crystal, system, functional, remark, result
isolated neutral B–Ti diatomic system, "spin treatment: unrestricted, state: lowest found", scalar-relativistic ωB97M-V, unlike r2SCAN's, 2M_S at R = 0.15 Å 1; 2M_S at R = 0.2 Å 1
an isolated pair of neutral Sc and Ir atoms, "lowest electronic state found, spin-unrestricted", scalar-relativistic r2SCAN, -, 2M_S at R = 0.3 Å 4; 2M_S at R = 0.35 Å 2; 2M_S at R = 0.4 Å 2; 2M_S at R = 0.45 Å 2; 2M_S at R = 0.5 Å 2; 2M_S at R = 0.6 Å 2
isolated neutral Cu–I diatomic system, "spin treatment: unrestricted, state: lowest found", scalar-relativistic ωB97M-V, unlike r2SCAN's, 2M_S at R = 0.3 Å 2; 2M_S at R = 0.4 Å 2; 2M_S at R = 0.6 Å 0.00
isolated neutral B–Ge diatomic system, "spin treatment: unrestricted, state: lowest found", scalar-relativistic r2SCAN, -, 2M_S at R = 1.4 Å 1; 2M_S at R = 1.6 Å 3
isolated neutral Te–Pb diatomic system, "spin treatment: unrestricted, state: lowest found", scalar-relativistic r2SCAN, -, 2M_S at R = 1 Å 0.00; 2M_S at R = 1.1 Å 0.00; 2M_S at R = 1.2 Å 0.00; 2M_S at R = 1.3 Å 0.00; 2M_S at R = 1.4 Å 0.00; 2M_S at R = 1.5 Å 0.00
an isolated pair of neutral N and Hf atoms, "lowest electronic state found, spin-unrestricted", scalar-relativistic r2SCAN, -, 2M_S at R = 0.2 Å 1; 2M_S at R = 0.25 Å 1; 2M_S at R = 0.3 Å 1; 2M_S at R = 0.35 Å 1; 2M_S at R = 0.4 Å 1; 2M_S at R = 0.45 Å 3
isolated neutral P–Nb diatomic system, "spin treatment: unrestricted, state: lowest found", scalar-relativistic r2SCAN, -, 2M_S at R = 2 Å 2
an isolated pair of neutral H and Y atoms, "lowest electronic state found, spin-unrestricted", scalar-relativistic CCSD(T), unlike r2SCAN's, 2M_S at R = 0.25 Å 2; 2M_S at R = 0.3 Å 2; 2M_S at R = 0.45 Å 0.00; 2M_S at R = 0.5 Å 0.00
isolated neutral Mn–Zr diatomic system, "spin treatment: unrestricted, state: lowest found", scalar-relativistic r2SCAN, -, 2M_S at R = 1.2 Å 1; 2M_S at R = 1.3 Å 1; 2M_S at R = 1.4 Å 1; 2M_S at R = 1.5 Å 1; 2M_S at R = 1.6 Å 1
isolated neutral He–Cr diatomic system, "spin treatment: unrestricted, state: lowest found", scalar-relativistic r2SCAN, -, 2M_S at R = 2.2 Å 6; 2M_S at R = 2.4 Å 6; 2M_S at R = 2.6 Å 6; 2M_S at R = 2.8 Å 6
isolated neutral Si–Sn diatomic system, "spin treatment: unrestricted, state: lowest found", scalar-relativistic LDA, unlike r2SCAN's, 2M_S at R = 0.5 Å 0.00
isolated neutral Cd–Hg diatomic system, "spin treatment: unrestricted, state: lowest found", scalar-relativistic Hartree-Fock, unlike r2SCAN's, 2M_S at R = 0.45 Å 2; 2M_S at R = 1.6 Å 2
isolated neutral Be–Y diatomic system, "spin treatment: unrestricted, state: lowest found", scalar-relativistic r2SCAN, -, 2M_S at R = 1.4 Å 1; 2M_S at R = 1.5 Å 1; 2M_S at R = 1.6 Å 1; 2M_S at R = 1.8 Å 1; 2M_S at R = 2 Å 3; 2M_S at R = 2.2 Å 3
isolated neutral Cu–Mo diatomic system, "spin treatment: unrestricted, state: lowest found", scalar-relativistic MP2, "less sure, as one determinant describes the pair poorly; unlike r2SCAN's", 2M_S at R = 1.2 Å 5; 2M_S at R = 1.3 Å 5
isolated neutral Ti–Se diatomic system, "spin treatment: unrestricted, state: lowest found", scalar-relativistic r2SCAN, -, 2M_S at R = 2 Å 2
isolated neutral H–Rh diatomic system, "spin treatment: unrestricted, state: lowest found", scalar-relativistic r2SCAN, -, 2M_S at R = 0.25 Å 0.00; 2M_S at R = 0.3 Å 2; 2M_S at R = 0.35 Å 2; 2M_S at R = 0.4 Å 2; 2M_S at R = 0.45 Å 2; 2M_S at R = 0.5 Å 2